Task: estimate the r2SCAN+rVV10 result for cesium cerium palladium sulfide (CsCePdS<sub>3</sub>) in P2<sub>1</sub>/m.
Answer: number of electrons in occupied 5p states per Cs atom 6.0, E<sub>F</sub>-referenced center of mass of the occupied Cs 5p partial DOS -8.55 eV, number of electrons in occupied 5d states per Ce atom 2.2, number of electrons in occupied 4f states per Ce atom 1.0, E<sub>F</sub>-referenced center of mass of the occupied Ce 4f partial DOS -1.36 eV and number of electrons in occupied 4d states per Pd atom 9.0

Task: estimate the r2SCAN+rVV10 result for C<sub>26</sub>H<sub>32</sub>N<sub>4</sub>O<sub>8</sub>Zn in P-1.
Answer: number of electrons in occupied 2p states per C atom 2.7, centroid of the occupied C 2p PDOS (E<sub>VBM</sub> = 0) -5.69 eV, number of electrons in occupied 2p states per O atom 4.6 and centroid of the occupied O 2p PDOS (E<sub>VBM</sub> = 0) -4.15 eV

Task: estimate the r2SCAN meta-GGA result for the Zr-Ni-Pt-In compound ZrNiPtIn in F-43m.
Answer: number of electrons in occupied 4d states per Zr atom 3.0, E<sub>F</sub>-referenced center of mass of the occupied Zr 4d partial DOS -3.00 eV, number of electrons in occupied 3d states per Ni atom 8.9, E<sub>F</sub>-referenced center of mass of the occupied Ni 3d partial DOS -1.66 eV, number of electrons in occupied 5d states per Pt atom 8.9 and E<sub>F</sub>-referenced center of mass of the occupied Pt 5d partial DOS -4.01 eV

Task: estimate the r2SCAN+U result for CeCrSbO6 in P-31c.
Answer: number of electrons in occupied 5s states per Sb atom 0.7, centroid of the occupied Sb 5s PDOS (E<sub>VBM</sub> = 0) -8.30 eV, number of electrons in occupied 5p states per Sb atom 1.0, centroid of the occupied Sb 5p PDOS (E<sub>VBM</sub> = 0) -5.24 eV, number of electrons in occupied 2p states per O atom 4.9 and centroid of the occupied O 2p PDOS (E<sub>VBM</sub> = 0) -3.04 eV